Calculated properties

MgTa2O6 (101) with a tetragonal MoO2 (100) overlayer was studied in r2SCAN+rVV10, where its shortest distance across equals 1.89 Å and its interface dipole equals 1.22 eV.